compound; symmetry; theory; hole mass (at 9° from a) [m_e]; hole mass (at 17° from [111]) [m_e]; hole mass (at 7° from [01−1]) [m_e]
triclinic CuTcO4Br; P-1, triclinic; DFT (r2SCAN); 4.8; 8.3; 24